We ran r2SCAN+D4 on the (100) surface of MgAgCu2 (I-4m2) (3.8 Å film) and found that its D(E) averaged from about 0.2 eV below to about 0.2 eV above E_F is 0.387 states/eV per atom.